Computed values

Crystal, Space group, System, Method, Remark, Result
intermetallic MgNb2Ir3, P4/mmm, -, PET-OMAD-S (machine-learned potential), without LO-TO splitting, highest zone-center phonon 311 cm⁻¹
alpha-silicon nitride, -, "Zn-on-Si substitution (site 1 of 2), 1 of 12 replaced", SOGGA, -, substitution energy 6.57 eV
barium tin telluride (Ba2SnTe3), P-3m1, "(11-20)-oriented surface, 11.9 Å thick film", DFT-PBEsol, -, calculated smallest direct gap 0.969 eV
titanium gallium silicide (Ti6GaSi), P-6m2, "neutral vacancy on the Ti sublattice (site 2 of 2), supercell size: 24 atoms", HSE12s+SOC, -, density of states within about 0.4 eV of the Fermi level 0.664 states/eV per atom
Zr4CoNi, I422, "(100) surface, 6.3 Å film", SevenNet-0 (machine-learned potential), -, surface energy 1.97 J/m²
RhSbS, P213, "(001) surface, 9.0 Å film", DFT-HSE06, -, surface energy 1.08 J/m²
zirconium chromium boride (ZrCrB), P4/nmm, "(001)-oriented surface, 6.7 Å thick film", SevenNet-0 (machine-learned potential), -, surface energy 1.32 J/m²
intermetallic TaMn3, P3m1, "Mo-on-Ta substitution (next to 13 Mn and 3 Ta), 1 of 9 replaced", DFT-r2SCAN, not the ground state, density of states within about 0.4 eV of the Fermi level 0.899 states/eV per atom; spin polarisation near the Fermi level 29.63 %; net spin moment of the cell 36.78 μB; largest spin moment on one atom 3.431 μB
intermetallic Ba6Pt2Au, P-31m, "(10-10)-oriented surface, 6.8 Å thick film", DFT-r2SCAN, -, density of states within about 0.2 eV of the Fermi level 0.772 states/eV per atom
titanium palladium silicide (Ti2PdSi2), C2/m, "As-on-Si substitution (next to 3 Pd, 1 Si and 5 Ti), 1 of 12 replaced", WC, doubtful: it includes the strain energy of another functional's geometry, substitution energy 0.64 eV
SrAu3Si2, C2/m, "(100) surface, 14.6 Å film", HISS, -, calculated band gap 0.00 eV
intermetallic V3Cr5, Im-3m, -, rVV10, -, density of states within about 0.4 eV of the Fermi level 0.798 states/eV per atom
intermetallic MgPt2In, I4/mmm, "(100)-oriented surface, 6.2 Å thick film", HISS, -, density of states within about 0.2 eV of the Fermi level 0.353 states/eV per atom
Ca2BN, C2/m, "neutral vacancy on the Ca sublattice (3-fold site), supercell size: 24 atoms", MS0, -, density of states within about 0.4 eV of the Fermi level 0.307 states/eV per atom
titanium cobalt germanide (Ti4Co7Ge6), Im-3m, "neutral vacancy on the Co sublattice (6-fold site), pure-element reservoirs, 34-atom supercell", DFT-PBEsol, -, formation energy 2.09 eV
SnGeSiO6, P312, "neutral O self-interstitial, pure-element reservoirs, 27-atom supercell", MACE-MPA-0+D3(BJ) (machine-learned potential), -, formation energy 3.75 eV
strontium palladium silicide (Sr3Pd7Si2), C2/m, "neutral vacancy on the Si sublattice, supercell size: 36 atoms", DFT-PBEsol, -, density of states within about 0.4 eV of the Fermi level 0.370 states/eV per atom
NiSe2 (nickel diselenide), P-3m1, "2D form, layer count 1", r2SCAN+D3(BJ), -, mean distance to the nearest neighbour 2.370 Å; height between the outermost atoms 2.514 Å; lattice constant a 3.480 Å
barium strontium chloride (Ba2SrCl6), Immm, "(110)-oriented surface, 8.2 Å thick film", DFT-PBEsol, -, electron affinity 1.72 eV
SnTiSe2Te2, P2/m, "2D form, 2-layer slab", rVV10, -, density of states within about 0.2 eV of the Fermi level 0.556 states/eV per atom
indium gallium arsenide (In6GaAs7), Cm, "P-on-As substitution (site 3 of 7), 1 of 21 replaced", DFT-HSE06, -, calculated widest gap near the Fermi level 0.363 eV; calculated gap between filled and empty levels 0.363 eV
manganese silver bismuth oxide (Mn2Ag13Bi6O18), R3m, far configuration, DFT-PBEsol, -, density of states within about 0.4 eV of the Fermi level 0.096 states/eV per atom; spin polarisation near the Fermi level 15.74 %; net spin moment of the cell 7 μB; largest spin moment on one atom 3.711 μB; interaction energy of the pair (negative for attraction) 1.666 eV
Ti2WB2, P4/mbm, "(100) surface, 12.0 Å film", r2SCAN+D3(BJ)-ATM, -, density of states within about 0.2 eV of the Fermi level 0.514 states/eV per atom
Mg3Sc4Cu, P4/mmm, -, DFT-r2SCAN, -, lattice constant a 3.316 Å; lattice constant c 15.85 Å; density 3.014 g/cm³; mean distance to the nearest neighbour 3.019 Å; shortest distance between two atoms 2.801 Å
LuTeH, P-6m2, "(11-20)-oriented surface, 3.9 Å thick film", DFT-HSE06, -, distance between the film's outermost nuclei 2.968 Å; shortest distance between two atoms 2.082 Å
Rh2In2Sn, P-3m1, "(10-10) surface, 7.7 Å film", r2SCAN+SOC, doubtful: it includes the strain energy of another functional's geometry, surface energy 1.36 J/m²
Au5Sn, R32, "Re substituting for Au (next to 10 Au and 2 Sn), 1 in 20", DFT-PBEsol, doubtful, substitution energy 2.44 eV
silver hafnium chloride (Ag2HfCl6), -, "neutral vacancy on the Ag sublattice in a sheet, supercell size: 36 atoms", DFT-PBEsol, -, net spin moment of the cell 0.994 μB; largest spin moment on one atom 0.093 μB
gadolinium nickel oxide (GdNi2O4), I4_1/a, "Co-on-Ni substitution, 1 of 8 replaced", HISS, -, net spin moment of the cell 33 μB; largest spin moment on one atom 6.941 μB
SrAuBi, P63mc, "(11-20) surface, 7.2 Å film", DFT (LDA), doubtful: the gap is so narrow that the bands may be crossed or inverted, calculated band gap 0.05 eV
Mn2Pt3Ni3La4Si8, C2, -, N12, -, magnetic moment 0.24 μB per atom
SnHf2GeO8, P2/m, "neutral H in an interstitial position, pure-element reservoirs, 24-atom supercell", rev-vdW-DF2, doubtful: it includes the strain energy of another functional's geometry, formation energy 1.01 eV